DFT results

Compound & Symmetry & System & Functional & Remark & Result & experimental value \\
\hline
the gas-phase ion-pair formation e⁻ + GeH2(OH)2 → GeH2(OH)⁺ + OH⁻ + e⁻ & - & - & r2SCAN-D4//ωB97X-D3(BJ) & not checked against measurements & thermochemical threshold energy at 0 K 10.30 eV & - \\
metathesis reaction Ti(CH₃)Cl₃ + Al(CH₃)₃ → Ti(CH₃)₂Cl₂ + Al(CH₃)₂Cl in the gas phase & - & - & ωB97X-D3(BJ) & - & reaction entropy at 298 K and 1 bar 16.2 J/(mol K); zero-point contribution to the reaction enthalpy -1.9 kJ/mol & - \\
surface dissociation step HCN* + * → CN* + H* on Co/Si-terminated CoSi₂(110) & - & - & RPBE//rev-vdW-DF2 & - & activation barrier from the adsorbed reactant 0.96 eV; energy of the transition state relative to the gas-phase reactant 0.18 eV & - \\
gaseous RuOF2⁺ & - & quartet, cation of: difluorooxoruthenium & ωB97X-D3(BJ) & a ground state's spin is unsure & zero-point energy 0.201 eV & - \\
In₃Mg & Pm3̄m, #221 & - & GGA-PBEsol & - & lattice constant a 4.5727 Å & a = 4.6 Å (L1_2 (AuCu3 type)) \\
F substituting for O in a stack of orthorhombic Hf₀.₅Zr₀.₅O₂ sandwiched between TiN(111) electrodes & - & mixed Hf/Ti site (2 Hf, 3 Ti), 1.4 Å from the electrode's outermost plane at interface 2, 6.3×10¹³ cm⁻² & LAK & one site in one model; the defect moves or rebonds away from this site; the oxide holds a little charge at the Fermi level; only its sign was checked against measurements & shift of the electron barrier (positive if the effective work function rises) -0.01 eV & - \\
gas-phase dissociative electron attachment e⁻ + GaCl2(OSiMe3) → GaCl2⁻ + OSiMe3 & - & - & ωB97M-V//ωB97X-D3(BJ) & not checked against measurements & thermochemical threshold energy at 0 K 1.29 eV & - \\
monocation [Bi(C₂O₄)(H₂O)₆]⁺ in water solution & - & square antiprismatic, singlet, ligand bound by 2 carboxyl O; ligand, in any protonation state: oxalate & ωB97M-V/SMD//B3LYP-D4 with 12 explicit outer waters & - & total intrinsic atomic orbital charge on the outer waters 0.39 e & - \\
the gas-phase reaction Rh(iPr-amd)(chd) + H2 → RhH(chd) + HiPr-amd & - & chd: 1,3-cyclohexadiene, iPr-amd: N,N'-diisopropylacetamidinato & transition-state theory on ωB97M(2)//PBE0-D3(BJ) & not checked against measurements; the saddle lies below the separated products; oxidative addition wasn't searched & log10 of the rate per molecule in s⁻¹ under 100 Pa of the co-reactant (200 °C) -7.7; log10 of the rate per molecule in s⁻¹ under 100 Pa of the co-reactant (300 °C) -4.4; log10 of the rate per molecule in s⁻¹ under 100 Pa of the co-reactant (400 °C) -2.1 & - \\
bare Si(100), with buckled dimers (p(2×2)) & - & C atom (bonded to H and 2 C, and to Si of the surface) of intact adsorbed RuCp2, coverage 0.85 per nm² & r2SCAN ΔSCF on r2SCAN+rVV10 geometries & not checked against measurements; partly dissociated, with a bond stretched by over 18% & core-level C 1s binding-energy shift (relative to C bonded to H, 2 C and Ru in gaseous RuCp2) -0.88 eV; initial-state part of the C 1s shift (relative to C bonded to H, 2 C and Ru in gaseous RuCp2) 0.84 eV; final-state (screening) part of the C 1s shift (relative to C bonded to H, 2 C and Ru in gaseous RuCp2) -1.72 eV & - \\
Ta2NiSe5 & Cmcm & r2SCAN structure, axes a < b < c & r2SCAN + Boltzmann transport with a constant mean free path & this method missed its lab check; without dispersion, so weakly bound layers or chains may lie too far apart; the mean Hall coefficient's sign depends on the scattering that is assumed; the bands' parts of the mean Hall coefficient nearly cancel, so unequal scattering could change even its sign; so anisotropic that a polycrystal's value can lie far from the mean & ordinary weak-field Hall coefficient at 295 K (negative if electron-like) (field along a) -36.8 ×10⁻¹⁰ m³/C; ordinary weak-field Hall coefficient at 295 K (negative if electron-like) (field along b) 110 ×10⁻¹⁰ m³/C; ordinary weak-field Hall coefficient at 295 K (negative if electron-like) (field along c) -126 ×10⁻¹⁰ m³/C; ordinary weak-field Hall coefficient at 295 K (negative if electron-like) (averaged over directions) -17.6 ×10⁻¹⁰ m³/C & - \\
the gas-phase ion-pair formation e⁻ + ZrCl3Br → ZrCl3⁺ + Br⁻ + e⁻ & - & - & B2GP-PLYP-D3(BJ)//ωB97X-D3(BJ) & not checked against measurements & thermochemical threshold energy at 0 K 8.90 eV & - \\
bare α-Al2O3(0001) & - & ordered monolayer of the thiol C6HF5S (R-SH → RS* + H*, R = pentafluorophenyl, H* on a surface anion), 2.56 molecules per nm², 1 per cell & rev-vdW-DF2 & this kind of calculation missed its lab check; such tilts were far too large & tilt of the tails from the surface normal 76 degrees & - \\
metathesis reaction SiCl₄ + SiH(CH₃)₃ → SiHCl₃ + SiCl(CH₃)₃ in the gas phase & - & - & ωB97X-D3(BJ) & - & reaction entropy at 298 K and 1 bar 13.8 J/(mol K); zero-point contribution to the reaction enthalpy 1.3 kJ/mol & - \\
amorphous 5:1:3 indium-gallium-zinc oxide & - & Ga atom (bonded to 5 O at 1.86 to 2.09 Å), quenched sample no. 3, free of defects & HSE06 on r2SCAN geometries & such values missed their lab check; a learned potential made the glass & quadrupole coupling C_Q of ⁷¹Ga -25.7 MHz & - \\
(3 3 1) nickel disilicide surface & Fm3̄m, #225 & outer planes as cut: Ni/Si/Si/Ni at depths of 0.0/0.3/0.9/1.2 Å & rev-vdW-DF2 & not checked against measurements & work function 4.84 eV & NiSi2 (Fm-3m): work function = 5.03 eV \\
the first intermediate in the aqueous cleavage of the Al-O bond of Al(OH)2(H2O)-OSi(OH)3 (a cluster model of a silicate of Al) by NH2OH (by its O) & - & 3 further explicit waters, etchant at 1 mol/L, a path on which the metal first binds the new group; at this point: with the bond whole and a new group other than water on the metal & B3LYP-D4/C-PCM & - & Al-O distance (bond to the leaving group) 1.736 Å & - \\
AlCl2 adsorbed on Ni(111) & - & - & rev-vdW-DF2 & some starts fell apart, so it may be short-lived & shortest bond from adsorbate Al to surface Ni 2.36 Å; shortest bond from adsorbate Cl to surface Ni 2.35 Å; longest Al-Cl bond length within the adsorbate 2.26 Å & - \\
bare Mo(110) versus hydroxylated monoclinic ZrO2(-111), with 4.5 bridging OH per nm² & - & initial uptake of MoO2Cl2 after the inhibitor 3-hexyne (100 Pa; a layer with a one-molecule gap in each cell wherever it stays), precursor at 10 Pa & transition-state theory on optB88-vdW//r2SCAN+rVV10 (no better than guessing on published processes) & r2SCAN+rVV10 missed its lab check on sticking probabilities; first steps on ideal surfaces, not a film's selectivity; this approach missed its lab check on selectivity; uptake on Mo(110) may be too high; uptake on ZrO2 is rough & log10 of the uptake rate on Mo(110) over that on ZrO2 (250 °C) 0.0; log10 of the uptake rate on Mo(110) over that on ZrO2 (400 °C) 0.0; log10 of the uptake rate on Mo(110) over that on ZrO2 (550 °C) 0.0 & - \\
gaseous Fe(hfac)3 & - & hfac: hexafluoroacetylacetonato & ωB97M-V//PBE0-D3(BJ) & a ground state's spin is unsure & ground-state spin multiplicity 6 & - \\
gas-phase reaction Cu(hfac)(vtms) + NH3 → Cu(NH2)(vtms) + Hhfac & - & hfac: hexafluoroacetylacetonato, vtms: vinyltrimethylsilane & PBE0-D3(BJ) & not checked against measurements & reaction enthalpy at 298 K 144.2 kJ/mol; reaction entropy at 298 K and 1 bar 51 J/(mol K) & - \\
Cu & Fm-3m & in biaxial tension in (110), equal strains in the plane, free along its normal & r2SCAN meta-GGA & - & strain energy (at 0.8% biaxial strain) 1.3 meV/atom; strain energy (at 2% biaxial strain) 7.8 meV/atom; strain energy (at 4% biaxial strain) 30.1 meV/atom; strain energy (at 6% biaxial strain) 64.9 meV/atom & - \\
clean W(100) & - & one impact of a neutral 8 eV He atom, target at 0 K, bombarded at normal incidence, line of incidence 1.81 and 1.89 Å from two W atoms in the top surface plane, depth zero at the highest host atom, negative on the vacuum side & r2SCAN molecular dynamics & one trajectory, not a mean & distance from the projectile to its nearest atom (at 0.7 fs) 3.52 Å; distance from the projectile to its nearest atom (at 4 fs) 2.98 Å; distance from the projectile to its nearest atom (at 7.4 fs) 2.50 Å; distance from the projectile to its nearest atom (at 10.8 fs) 2.10 Å; distance from the projectile to its nearest atom (at 14.6 fs) 1.86 Å; distance from the projectile to its nearest atom (at 19.1 fs) 1.76 Å & - \\
amorphous InGaZnO₄ network & - & reaction In-O + H2O → In-OH + H-O of one molecule with one In-O bond, one 2.13 Å bond, chosen for its low-lying saddle point, between the attacked In (bonded to 5 O) and the leaving O (bonded to 1 Ga and 2 In, at 94° and 120° to the bond) & PBE0-D3(BJ) on r2SCAN+rVV10 geometries & a learned potential made the glass; the attacked bond doesn't fully break & calculated gap of the cell at Γ (at the transition state) 3.37 eV; calculated gap of the cell at Γ (in the product) 3.39 eV & - \\